DFT results

SevenNet-l3i5 (machine-learned potential) predicts that CsKTeF6 (P312) (remark: without LO-TO splitting) has a highest optical phonon frequency at Γ of 468 cm⁻¹.
EAM (force field) gives CoPt3Ni3 (Imm2) (remark: without LO-TO splitting) a highest optical phonon frequency at Γ of 268 cm⁻¹.
EAM (force field) predicts that TiAu (Pm-3m) (fixed WAu cell) (remark: without LO-TO splitting) has a highest optical phonon frequency at Γ of 207 cm⁻¹.
GFN1-xTB (tight binding) gives Rh8Ni (I4/mmm) (remark: without LO-TO splitting) a highest optical phonon frequency at Γ of 173 cm⁻¹.
PET-OMat-S (machine-learned potential) predicts that Sc2IrCrO8 (Cmmm) (remark: without LO-TO splitting) has a highest optical phonon frequency at Γ of 732 cm⁻¹.
AM05+U gives LiZnBN2 (I-4m2) (remark: without LO-TO splitting) a highest optical phonon frequency at Γ of 1713 cm⁻¹.
PET-OMat-S (machine-learned potential) gives PtFe6Ni7 (P4/mmm) (remark: without LO-TO splitting) a highest optical phonon frequency at Γ of 277 cm⁻¹.
rigid-ion Morse (force field) gives Ca2Ti2SnO8 (C2/m) (remark: without LO-TO splitting) a highest optical phonon frequency at Γ of 790 cm⁻¹.